MgCd<sub>2</sub>S<sub>3</sub> [Cmc2<sub>1</sub>, No. 36] by HSE12s => calculated band gap 3.0 eV
Ba2UCu2S5 [C2/m], neutral Cu-on-S antisite (site 1 of 3), 30-atom cell by DFT-PBEsol => mean radial displacement of the defect's first coordination shell (positive outward) 0.095 Å, maximum displacement of a host atom from its unrelaxed position 0.105 Å